DFT results

We ran r2SCAN on r2SCAN+rVV10 geometries on an F atom (bonded to 3 Ru of the surface; accepting an H bond from F) of reacted F2 (split into HF (with H from the slab, with no bond to the surface) and F (on Ru)) on Ru(0001), with a full layer of H in fcc hollows (coverage 0.99 per nm²) (remark: other products may be lower) and found that its Bader charge of F (ground state) is -0.69 e, its Bader charge of F (with the core hole, counting its charge) is -0.07 e and its adsorbate's gain of Bader electrons with the core hole (which overstates the charge transfer) is 0.36.